| crystal | system | method | remark | lowest principal static permittivity | middle principal static permittivity | highest principal static permittivity |
|---|---|---|---|---|---|---|
| rutile-phase TiO2 with 1 substitutional Ge on the Ti sublattice per 8-formula-unit supercell | (110) film at +2% biaxial strain, space group Cm, the ideal rutile cell's axes a ≤ b, single domain at 0 K and fixed strain | PBEsol | the same calculation in r2SCAN+rVV10 missed its lab check; a very soft mode makes the permittivity uncertain normal to the film; functionals disagree on whether it's polar; for one orientation of the dopants; the soft mode is very sensitive to the pseudopotentials; the cell is polar, so this may be a frozen ferroelectric's response; undoped rutile TiO2 comes out much too soft | 191 | 291 | 302 |
| 8-formula-unit CaTiO3 perovskite supercell with 3 Zr substituted for Ti | one quasi-random atomic arrangement, lattice vectors frozen at their stress-free values, symmetry P1, pseudo-cubic axes a, b, c from shortest to longest, one domain at 0 K | r²SCAN+rVV10 with PBEsol's Born charges and ε∞ | this method missed its lab check; the cell is polar, so this may be a frozen ferroelectric's response; r2SCAN+rVV10 overestimates undoped CaTiO3's permittivity | 45.8 | 75.8 | 88.3 |
| TiO2 in the rutile structure with La on 4 of the Ti sites and vacancies on 2 of the O sites in 8 formula units | lowest arrangement found, stress-free, space group Cc, the ideal rutile cell's axes a ≤ b, single domain at 0 K and fixed strain | LDA | the same calculation in r2SCAN+rVV10 missed its lab check; the rutile cell is probably only metastable; the rutile cell is partly reconstructed; undoped rutile TiO2 comes out much too soft | 18.3 | 18.5 | 28.7 |
| PbZrO3 (perovskite) | zero-stress R3c structure, apc ≤ bpc ≤ cpc, single domain, fixed strain, T = 0 K | r²SCAN+rVV10 with PBEsol's Born charges and ε∞ | not checked against measurements; the cell is polar, so this may be a frozen ferroelectric's response | 44.9 | 89.2 | 90.7 |
| (La, Ga) co-substituted perovskite SrTiO3 (4 La on Sr sites and 4 Ga on Ti sites per 8 formula units) | one quasi-random atomic arrangement, lattice vectors frozen at their stress-free values, symmetry P1, pseudo-cubic axes a, b, c from shortest to longest, one domain at 0 K | LDA | the same calculation in r2SCAN+rVV10 missed its lab check; the cell is polar, so this may be a frozen ferroelectric's response; omits the quantum motion that keeps real SrTiO3 non-polar | 42.4 | 52.7 | 60.2 |
| rutile TiO2 with 1 Be for Ti and 1 W for Ti in 8 formula units | lowest arrangement found, stress-free, space group P1, the ideal rutile cell's axes a ≤ b, single domain at 0 K and fixed strain | LDA | the same calculation in r2SCAN+rVV10 missed its lab check; the rutile cell is partly reconstructed; the cell is polar, so this may be a frozen ferroelectric's response; undoped rutile TiO2 comes out much too soft | 42.9 | 55.0 | 79.9 |
| oxygen-deficient Y-doped rutile TiO2 (2 Ti-site Y and 1 O vacancy in 8 f.u.) | lowest arrangement found, (110) film clamped to the lattice of SnO2, space group Imm2, the ideal rutile cell's axes a ≤ b, single domain at 0 K and fixed strain | PBEsol | the same calculation in r2SCAN+rVV10 missed its lab check; for one orientation of the dopants; undoped rutile TiO2 comes out much too soft | 14.3 | 65.4 | 78.0 |
| (Nb, N) co-substituted perovskite SrHfO3 (1 Nb on Hf sites and 1 N on O sites per 8 formula units) | lowest-energy config. found, stress = 0, SG P1, pseudocubic a ≤ b ≤ c, single domain, 0 K, const. strain | PBEsol | the same calculation in r2SCAN+rVV10 missed its lab check; the cell is polar, so this may be a frozen ferroelectric's response | 29.5 | 34.8 | 37.4 |
| perovskite SrTiO3 with 1 Sr vacancy and 1 O vacancy in 8 formula units | lowest arrangement found, stress-free, space group Cm, pseudocubic axes a ≤ b ≤ c, single domain at 0 K and fixed strain | r²SCAN+rVV10 with PBEsol's Born charges and ε∞ | this method missed its lab check; functionals disagree on whether it's polar; the cell is polar, so this may be a frozen ferroelectric's response; omits the quantum motion that keeps real SrTiO3 non-polar | 72.7 | 102 | 207 |
| perovskite SrTiO3 with 1 Ba for Sr in 4 formula units | (111) film at 0% biaxial strain, space group Pm, pseudocubic axes a ≤ b ≤ c, single domain at 0 K and fixed strain | r²SCAN+rVV10 with PBEsol's Born charges and ε∞ | this method missed its lab check; for one orientation of the dopants; the cell is polar, so this may be a frozen ferroelectric's response; omits the quantum motion that keeps real SrTiO3 non-polar | 102 | 205 | 292 |
| anatase-type TiO2 containing 2 interstitial H and 1 Ti-site Ba for every 16 formula units | minimum-energy configuration among those examined, no residual stress, sp. gr. C2, anatase parent-cell axes (a ≤ b), monodomain at constant strain and 0 K | r²SCAN+rVV10 with PBEsol's Born charges and ε∞ | this method missed its lab check | 28.2 | 41.6 | 42.9 |
| rutile TiO2 | (111) film clamped to the lattice of SnO2, space group Cc, the ideal rutile cell's axes a ≤ b, single domain at 0 K and fixed strain | LDA | the same calculation in r2SCAN+rVV10 missed its lab check; the cell is polar, so this may be a frozen ferroelectric's response; undoped rutile TiO2 comes out much too soft | 39.2 | 98.7 | 193 |
| rutile-phase TiO2 with 6 substitutional Ge on the Ti sublattice per 8-formula-unit supercell | one quasi-random cell, stress-free, space group Imm2, the ideal rutile cell's axes a ≤ b, single domain at 0 K and fixed strain | PBEsol | the same calculation in r2SCAN+rVV10 missed its lab check; a very soft mode makes the permittivity uncertain along one axis; functionals disagree over twofold along one direction; undoped rutile TiO2 comes out much too soft | 18.7 | 32.0 | 274 |
| (Y, F) co-substituted perovskite SrHfO3 (1 Y on Hf sites and 1 F on O sites per 8 formula units) | lowest-energy config. found, stress = 0, SG P1, pseudocubic a ≤ b ≤ c, single domain, 0 K, const. strain | PBEsol | the same calculation in r2SCAN+rVV10 missed its lab check | 25.9 | 27.4 | 33.6 |
| 8-formula-unit BaTiO3 perovskite supercell with 3 Sn substituted for Ti | one quasi-random cell, stress-free, space group Cm, pseudocubic axes a ≤ b ≤ c, single domain at 0 K and fixed strain | r²SCAN+rVV10 with PBEsol's Born charges and ε∞ | this method missed its lab check | 24.7 | 29.9 | 32.9 |
| anatase-type TiO2 containing 2 interstitial H and 1 Ti-site Ca for every 16 formula units | minimum-energy configuration among those examined, no residual stress, sp. gr. C2, anatase parent-cell axes (a ≤ b), monodomain at constant strain and 0 K | LDA | the same calculation in r2SCAN+rVV10 missed its lab check | 24.7 | 42.5 | 44.4 |
| rutile TiO2 with 1 Y for Ti and 1 F for O in 16 formula units | lowest arrangement found, stress-free, space group Cm, the ideal rutile cell's axes a ≤ b, single domain at 0 K and fixed strain | PBEsol | the same calculation in r2SCAN+rVV10 missed its lab check; the rutile cell can't hold a distortion that may lower it; a very soft mode makes the permittivity uncertain along one axis; functionals disagree on how polar it is; the cell is polar, so this may be a frozen ferroelectric's response; undoped rutile TiO2 comes out much too soft | 183 | 428 | 1080 |
| periodic stack of TiO2 and SnO2 (001) layers sharing one rutile lattice | 5 and 1 cation planes in turn, stress-free, space group Cmcm, the ideal rutile cell's axes a ≤ b, single domain at 0 K and fixed strain | r²SCAN+rVV10 with PBEsol's Born charges and ε∞ | this method missed its lab check; the rutile cell can't hold a distortion that may lower it; undoped rutile TiO2 comes out much too soft | 98.6 | 209 | 261 |
| periodic stack of TiO2 and SiO2 (110) layers sharing one rutile lattice | 1 and 3 cation planes in turn, stress-free, space group Pmm2, the ideal rutile cell's axes a ≤ b, single domain at 0 K and fixed strain | PBEsol | the same calculation in r2SCAN+rVV10 missed its lab check; its symmetry isn't settled; undoped rutile TiO2 comes out much too soft | 17.2 | 18.6 | 20.2 |
| BaSnO3 (perovskite) | (111)-oriented film under 0% biaxial strain, space group R-3c, pseudocubic axes with a ≤ b ≤ c, single domain, 0 K, constant strain | LDA | not checked against measurements; its symmetry isn't settled | 20.1 | 20.3 | 20.8 |
| (Al, F) co-doped rutile TiO2 with 1 Al replacing Ti and 1 F replacing O in 8 formula units | pseudomorphic (101) film on MoO2, lowest-energy arrangement identified, space group P1, parent rutile axes, single-domain constant-strain response at 0 K | PBEsol | the same calculation in r2SCAN+rVV10 missed its lab check; functionals disagree on how polar it is; for one orientation of the dopants; the cell is polar, so this may be a frozen ferroelectric's response; undoped rutile TiO2 comes out much too soft | 38.1 | 113 | 196 |
| perovskite LaGaO3 | stress-free, space group Pnma, pseudocubic axes a ≤ b ≤ c, single domain at 0 K and fixed strain | r²SCAN+rVV10 with PBEsol's Born charges and ε∞ | - | 24.3 | 24.7 | 30.3 |
| a (110) superlattice of perovskite SrTiO3 and LaScO3 | 1 and 1 cation planes in turn, stress-free, space group P21, pseudocubic axes a ≤ b, single domain at 0 K and fixed strain | LDA | the same calculation in r2SCAN+rVV10 missed its lab check; the cell is polar, so this may be a frozen ferroelectric's response; omits the quantum motion that keeps real SrTiO3 non-polar | 31.7 | 52.2 | 58.0 |
| PrAlO3 (perovskite) | zero-stress R-3c structure, apc ≤ bpc ≤ cpc, single domain, fixed strain, T = 0 K | PBEsol | - | 20.9 | 20.9 | 30.9 |
| oxygen-deficient Al-doped rutile TiO2 (2 Ti-site Al and 1 O vacancy in 16 f.u.) | lowest arrangement found, (001) film clamped to the lattice of RuO2, space group Fmm2, the ideal rutile cell's axes a ≤ b, single domain at 0 K and fixed strain | r²SCAN+rVV10 with PBEsol's Born charges and ε∞ | this method missed its lab check; the rutile cell can't hold a distortion that may lower it; functionals disagree over twofold along one direction; functionals disagree on whether it's polar; the cell is polar, so this may be a frozen ferroelectric's response; undoped rutile TiO2 comes out much too soft | 57.6 | 76.9 | 323 |
| rutile-type TiO2 with 1 Al and 1 Ta substituted on the Ti sublattice per 8-formula-unit cell | pseudomorphic (101) film on SnO2, lowest-energy arrangement identified, space group P1, parent rutile axes, single-domain constant-strain response at 0 K | PBEsol | the same calculation in r2SCAN+rVV10 missed its lab check; for one orientation of the dopants; the cell is polar, so this may be a frozen ferroelectric's response; undoped rutile TiO2 comes out much too soft | 69.7 | 88.3 | 123 |
| 8-formula-unit SrHfO3 perovskite supercell with 1 Si substituted for Hf | zero-stress R-3 structure, apc ≤ bpc ≤ cpc, single domain, fixed strain, T = 0 K | r²SCAN+rVV10 with PBEsol's Born charges and ε∞ | this method missed its lab check | 29.1 | 29.1 | 44.8 |
| Mg-doped anatase TiO2 (1 Mg substituting for Ti and 1 interstitial Mg per 8 formula units) | minimum-energy configuration among those examined, no residual stress, sp. gr. P1, anatase parent-cell axes (a ≤ b), monodomain at constant strain and 0 K | LDA | the same calculation in r2SCAN+rVV10 missed its lab check; the cell is polar, so this may be a frozen ferroelectric's response | 21.6 | 42.3 | 59.4 |
| bismuth- and fluorine-doped TiO2 anatase (1 Bi in place of titanium and 1 F in place of oxygen in 8 formula units) | minimum-energy configuration among those examined, no residual stress, sp. gr. P1, anatase parent-cell axes (a ≤ b), monodomain at constant strain and 0 K | PBEsol | the same calculation in r2SCAN+rVV10 missed its lab check; functionals give different space groups; the cell is polar, so this may be a frozen ferroelectric's response | 28.9 | 43.9 | 120 |
| periodic (110) heterostructure of alternating B1-phase SrO and BaO layers | 2 and 1 cation planes in turn, stress-free, space group Immm, pseudocubic axes a ≤ b, single domain at 0 K and fixed strain | r²SCAN+rVV10 with PBEsol's Born charges and ε∞ | not checked against measurements | 23.8 | 27.7 | 32.2 |
| (Na, F) co-substituted perovskite SrTiO3 (1 Na on Sr sites and 1 F on O sites per 4 formula units) | Cm symmetry, lowest in energy of the configurations tested, zero-stress cell, axes apc ≤ bpc ≤ cpc, single domain at constant strain and 0 K | PBEsol | the same calculation in r2SCAN+rVV10 missed its lab check; a very soft mode makes the permittivity uncertain along one axis; functionals disagree over twofold along one direction; the cell is polar, so this may be a frozen ferroelectric's response; its symmetry isn't settled; omits the quantum motion that keeps real SrTiO3 non-polar | 48.8 | 110 | 423 |
| (La, F) co-doped rutile TiO2 with 2 La replacing Ti and 2 F replacing O in 8 formula units | lowest-energy configuration found, relaxed to zero stress, space group P1, ideal rutile axes with a ≤ b, single domain at 0 K and constant strain | r²SCAN+rVV10 with PBEsol's Born charges and ε∞ | this method missed its lab check; the rutile cell is partly reconstructed; undoped rutile TiO2 comes out much too soft | 13.1 | 41.1 | 47.1 |